Simulation summary

Within DFT (r2SCAN), CsRb₂NpF₈ (#119) is found to have a cell volume per atom of 20.1 Å3/atom. Ta₃Zn₄ (#139) was studied in DFT (r2SCAN), where its bare intraband plasma frequency ħω_p equals 5.21 eV, its minimum unscreened plasma energy over polarizations equals 3.36 eV, its lowest bulk plasmon energy equals 18.09 eV, its solar absorptance αs (opaque) equals 42 %, its VLT (10 nm film) equals 24 % and its hyperbolic bandwidth equals 0.00 eV. PtCu₂Sn₈ (#12) was studied in DFT (r2SCAN), where its volume-normalized absorption cross section of a small nanosphere in water (400–700 nm) equals 12 μm²/μm³ and its volume-normalized absorption cross section of a small nanosphere in water (700–1350 nm) equals 3.0 μm²/μm³. Within DFT (r2SCAN), Ca₃Au₄Al₄ (#217) is found to have a shortest Au–Al bond length of 2.45 Å and a shortest Ca–Au bond length of 3.22 Å. Within DFT (r2SCAN), Cs₂LiIrH₆ (#164) is found to have an in-plane (ab) electron effective mass of 0.88 m0 and an electron effective mass along the c axis of 0.73 m0. Within r2SCAN+rVV10, Cs₄PbSn₃Cl₁₂ (#229) is found to have a cell volume per atom of 34.2 Å3/atom. BaTb₂O₄ (#62) was studied in DFT (r2SCAN), where its hole eff. mass (c direction) equals 2.6 m0, its mh* along b equals 2.8 m0 and its effective hole mass parallel to a equals 5.4 m0. Within DFT (r2SCAN), CoRhSi (P4/nmm) is found to have a shortest Rh–Si bond length of 2.35 Å and a shortest Co–Si bond length of 2.37 Å.